Computed values

At the PBE level, NbTaCP (space group P-6m2, #187) shows an E_form of -0.1 eV/atom.

At the PBEsol level, the (100) surface of CuCeSb2 (space group P4/nmm, #129) (8.7 Å film) shows a theoretical energy gap of 0.0 eV.

At the HSE06@PBE level, the (100) surface of Al2GaAs3 (space group I-4m2, #119) (10.0 Å film) shows an electron affinity χ of 4.2 eV.

At the LDA level, the (10-10) surface of Al6As5P (space group P31m) (18.1 Å film) (remark: doubtful: it includes the strain energy of another functional's geometry) shows a γ_surf of 0.8 J m⁻².

According to PBE, the (100) surface of PbBa (space group Cmcm, #63) (10.6 Å film) has a theoretical energy gap of 0.0 eV.

At the BLYP level, the Mn_Fe defect in FeLiP (space group P4/nmm, #129) (1 in 8) (remark: doubtful: it includes the strain energy of another functional's geometry) shows a substitution energy E_sub of 0.2 eV.

According to MACE-MPA-0+D3(BJ) (machine-learned potential), the N_S defect (site 7 of 7) in Sn4S7Se (space group Pm, #6) (1 in 14) has a substitution energy E_sub of 2.7 eV.

According to PBE, the (110) surface of CaSr (space group P4/mmm, #123) (17.3 Å film) has an average distance from each atom to its closest neighbor of 4.010 Å, a vertical distance between the film's topmost and bottommost nuclei of 14.55 Å and a shortest interatomic distance of 3.911 Å.

At the PET-MAD-S 1.6 (machine-learned potential) level, CuAu-ordered GaInSb2 shows a bulk modulus B_0 of 44 GPa.

According to PBE, the (100) surface of orthorhombic nickel monogermanide (space group Pnma, #62) (8.0 Å film) (remark: doubtful: it includes the strain energy of another functional's geometry) has a γ_surf of 1.6 J m⁻².

At the TPSS level, a sheet of BN shows an electron affinity χ of 1.0 eV.

According to SevenNet-l3i5 (machine-learned potential), the Al_Ga⁰ defect in AlGaNa2O4 (space group Pc, #7) (32-atom cell, from the pure elements) has an E_f of -2.9 eV.

At the PET-MAD-S 1.6 (machine-learned potential) level, the (10-11) surface of IrPd (space group R-3m, #166) (4.7 Å film) shows a γ_surf of 2.2 J m⁻².

At the r2SCAN+D3(BJ)-ATM level, Zr3HfO8 (space group P1, #1) shows an E_form of -3.8 eV/atom.

According to r²SCAN, the In_Pb defect (site 6 of 6) in Pb6SSe3Te2 (space group P3m1, #156) (1 in 18) has a unit cell dimension a of 4.421 Å, a cell parameter along the c axis of 21.60 Å, a doped-site bond distance d_avg, averaged over the 6 nearest neighbours of 3.014 Å and a per-atom volume change ΔV/V_0 of -0.777 %.

At the PBEsol level, the (010) surface of PtIrSi2 (space group P21/m, #11) (3.5 Å film) shows an average distance from each atom to its closest neighbor of 2.346 Å, a vertical distance between the film's topmost and bottommost nuclei of 2.422 Å and a shortest interatomic distance of 2.335 Å.